According to LAK, VCsAs₂O₇ (C2, monoclinic) (+1.5% biaxial strain in the (010) plane) has a highest spin magnetic moment among all atomic sites of 1.860 μB.
At the DFT-r2SCAN level, TbNaO₂ (Imma, orthorhombic) shows a highest spin magnetic moment among all atomic sites of 5.836 μB.